Calculated properties

wurtzite GaN (space group P63mc), S on N's site, charge +1, no free-carrier scattering, averaged over directions by r²SCAN + T-matrix and Boltzmann transport (remark: this method missed its lab check on dopants that give free carriers; the defect's scattering is probably a little low) => lattice thermal conductivity at 300 K (1e17 defects/cm³) 240 W/(m K), lattice thermal conductivity at 300 K (1e18 defects/cm³) 239 W/(m K), lattice thermal conductivity at 300 K (1e19 defects/cm³) 225 W/(m K), lattice thermal conductivity at 300 K (1e20 defects/cm³) 161 W/(m K), lattice thermal conductivity at 300 K (1e21 defects/cm³) 78.4 W/(m K)
aluminum nitride, Mo at an interstitial site (Mo_i), uncharged defects, mean over crystal directions by PBEsol (partly with r²SCAN force constants) + T-matrix and Boltzmann transport (remark: the same calculation in r2SCAN missed its lab check; from a small supercell, whose images affect the defect strongly) => lattice thermal conductivity at 300 K (1e17 defects/cm³) 312 W/(m K), lattice thermal conductivity at 300 K (1e18 defects/cm³) 304 W/(m K), lattice thermal conductivity at 300 K (1e19 defects/cm³) 248 W/(m K), lattice thermal conductivity at 300 K (1e20 defects/cm³) 111 W/(m K), lattice thermal conductivity at 300 K (1e21 defects/cm³) 32.2 W/(m K)
3C-silicon carbide (space group F-43m), Ga-for-C substitution (GaC), charge state -1, free-carrier scattering neglected by HSE06 (partly with r²SCAN force constants) + T-matrix and Boltzmann transport (remark: the same calculation in r2SCAN missed its lab check on dopants that give free carriers; the defect's scattering is probably a little low; may not be converged in the phonon mesh; rough, as it's largely extrapolated to long waves) => lattice thermal conductivity at 300 K (1e21 defects/cm³) 82.4 W/(m K)
wurtzite ZnO (space group P63mc), Sb on Zn's site, charge +3, no free-carrier scattering, averaged over directions by PBEsol (partly with r²SCAN force constants) + T-matrix and Boltzmann transport (remark: the same calculation in r2SCAN missed its lab check on dopants that give free carriers; the defect's scattering is probably a little low; the change in the bonds probably reaches beyond the atoms calculated) => lattice thermal conductivity at 300 K (1e17 defects/cm³) 46.3 W/(m K), lattice thermal conductivity at 300 K (1e18 defects/cm³) 45.3 W/(m K), lattice thermal conductivity at 300 K (1e19 defects/cm³) 39.5 W/(m K), lattice thermal conductivity at 300 K (1e20 defects/cm³) 22.6 W/(m K), lattice thermal conductivity at 300 K (1e21 defects/cm³) 7.95 W/(m K)
indium gallium zinc oxide (space group R3m), Se-for-O substitution (SeO), uncharged defect, oxygen position with 1 Ga and 3 Zn in the first shell, ordered lattice, mean over crystal directions by HSE06 (partly with r²SCAN force constants) + T-matrix and Boltzmann transport (remark: the same calculation in r2SCAN missed its lab check; the real, disordered material conducts heat much less well) => lattice thermal conductivity at 300 K (1e17 defects/cm³) 25.4 W/(m K), lattice thermal conductivity at 300 K (1e18 defects/cm³) 25.2 W/(m K), lattice thermal conductivity at 300 K (1e19 defects/cm³) 24.1 W/(m K), lattice thermal conductivity at 300 K (1e20 defects/cm³) 19.5 W/(m K), lattice thermal conductivity at 300 K (1e21 defects/cm³) 11.9 W/(m K)
gallium(III) phosphide, Cu-for-Ga substitution (CuGa), 1E20 defects/cc, defect charge -2, free-carrier scattering off by r²SCAN + T-matrix and Boltzmann transport (remark: this method missed its lab check on dopants that give free carriers; the defect's scattering is probably a little low; the change in the bonds probably reaches beyond the atoms calculated) => lattice thermal conductivity at 300 K (free paths limited by boundaries to 20 nm) 7.36 W/(m K), lattice thermal conductivity at 300 K (free paths limited by boundaries to 100 nm) 19.3 W/(m K), lattice thermal conductivity at 300 K (free paths limited by boundaries to 1000 nm) 48.1 W/(m K)
alpha-gallium(III) oxide, Hf-for-Ga substitution (HfGa), charge state +1, free-carrier scattering neglected, defect concentration 1 × 10²⁰ cm⁻³, directionally averaged by r²SCAN + T-matrix and Boltzmann transport (remark: this method missed its lab check on dopants that give free carriers) => lattice thermal conductivity at 300 K (with only the defect's mass change) 14.2 W/(m K)
c-boron nitride, Sb-for-B substitution (SbB), 1E20 defects/cc, defect charge +2, free-carrier scattering off by PBEsol (partly with r²SCAN force constants) + T-matrix and Boltzmann transport (remark: the same calculation in r2SCAN missed its lab check on dopants that give free carriers; the defect's scattering is probably a little low; from a small supercell, whose images affect the defect strongly) => lattice thermal conductivity at 300 K (with only the defect's force-constant change) 460 W/(m K)
alpha-Al2O3 (space group R-3c), Be on Al's site, charge +3, Be relaxed off the site, no free-carrier scattering, averaged over directions by PBEsol (partly with r²SCAN force constants) + T-matrix and Boltzmann transport (remark: the same calculation in r2SCAN missed its lab check on dopants that give free carriers; the defect's scattering is probably a little low) => lattice thermal conductivity at 300 K (1e17 defects/cm³) 36.4 W/(m K), lattice thermal conductivity at 300 K (1e18 defects/cm³) 36.3 W/(m K), lattice thermal conductivity at 300 K (1e19 defects/cm³) 34.9 W/(m K), lattice thermal conductivity at 300 K (1e20 defects/cm³) 26.8 W/(m K), lattice thermal conductivity at 300 K (1e21 defects/cm³) 12.9 W/(m K)
C (space group Fd-3m), Cd on C's site, charge +1, 3 unpaired electrons, no free-carrier scattering by PBEsol (partly with r²SCAN force constants) + T-matrix and Boltzmann transport (remark: the same calculation in r2SCAN missed its lab check on dopants that give free carriers; leaves out scattering by the defect's spin or reorientation; rough, as it's largely extrapolated to long waves; from a small supercell, whose images affect the defect strongly) => lattice thermal conductivity at 300 K (1e21 defects/cm³) 113 W/(m K)
zinc-blende aluminium phosphide, Ge-for-Al substitution (GeAl), 1E20 defects/cc, defect charge +1, free-carrier scattering off by HSE06 (partly with r²SCAN force constants) + T-matrix and Boltzmann transport (remark: the same calculation in r2SCAN missed its lab check on dopants that give free carriers; the defect's scattering is probably a little low) => lattice thermal conductivity at 300 K (with only the defect's force-constant change) 93.9 W/(m K)
zinc-blende AlAs (space group F-43m), interstitial Zn, charge +2, no free-carrier scattering by HSE06 (partly with r²SCAN force constants) + T-matrix and Boltzmann transport (remark: the same calculation in r2SCAN missed its lab check on dopants that give free carriers; the defect's scattering is probably a little low) => lattice thermal conductivity at 300 K (1e17 defects/cm³) 99.8 W/(m K), lattice thermal conductivity at 300 K (1e18 defects/cm³) 97.1 W/(m K), lattice thermal conductivity at 300 K (1e19 defects/cm³) 78.8 W/(m K), lattice thermal conductivity at 300 K (1e20 defects/cm³) 38.3 W/(m K), lattice thermal conductivity at 300 K (1e21 defects/cm³) 14.6 W/(m K)
m-zirconium dioxide, Al-for-Zr substitution (AlZr), charge state -1, free-carrier scattering neglected, defect concentration 1 × 10²⁰ cm⁻³, directionally averaged by HSE06 (partly with r²SCAN force constants) + T-matrix and Boltzmann transport (remark: the same calculation in r2SCAN missed its lab check on dopants that give free carriers; the defect's scattering is probably a little low; the host's anharmonic force constants fit less well than usual) => lattice thermal conductivity at 300 K (with only the defect's force-constant change) 9.16 W/(m K)
magnesia, As-for-Mg substitution (AsMg), 1E20 defects/cc, defect charge +3, free-carrier scattering off by r²SCAN + T-matrix and Boltzmann transport (remark: this method missed its lab check on dopants that give free carriers; the defect's scattering is probably a little low) => lattice thermal conductivity at 300 K (free paths limited by boundaries to 20 nm) 15.7 W/(m K), lattice thermal conductivity at 300 K (free paths limited by boundaries to 100 nm) 23.9 W/(m K), lattice thermal conductivity at 300 K (free paths limited by boundaries to 1000 nm) 31.9 W/(m K)
germanium, substitutional N impurity (NGe), charge state -1, free-carrier scattering neglected by r²SCAN + T-matrix and Boltzmann transport (remark: this method missed its lab check on dopants that give free carriers; sensitive to a small gap between the defect's levels) => lattice thermal conductivity at 300 K (1e17 defects/cm³) 60.4 W/(m K), lattice thermal conductivity at 300 K (1e18 defects/cm³) 60.1 W/(m K), lattice thermal conductivity at 300 K (1e19 defects/cm³) 57.3 W/(m K), lattice thermal conductivity at 300 K (1e20 defects/cm³) 42.0 W/(m K), lattice thermal conductivity at 300 K (1e21 defects/cm³) 17.1 W/(m K)
gallium(III) arsenide, S-for-As substitution (SAs), 1E20 defects/cc, defect charge +1, free-carrier scattering off by HSE06 (partly with r²SCAN force constants) + T-matrix and Boltzmann transport (remark: the same calculation in r2SCAN missed its lab check on dopants that give free carriers) => lattice thermal conductivity at 300 K (with only the defect's mass change) 41.8 W/(m K)